compound & system & functional & remark & isotropic ¹⁷⁷Hf hyperfine coupling a [MHz] & axial ¹⁷⁷Hf hyperfine coupling b (A∥ = a + 2b) [MHz] \\
\hline
monoclinic HfO₂ & Hf-site Cd (Cd_Hf), charge -1, spin 1/2, about C1 symmetry, nucleus: Hf with 7 O at 2.08 to 2.16 Å, 2.08 Å from the atom with the most spin & r²SCAN on HSE06 geometries & this charge is never the stable one; the isotropic part lacks core polarization & -21.0 & 0.53 \\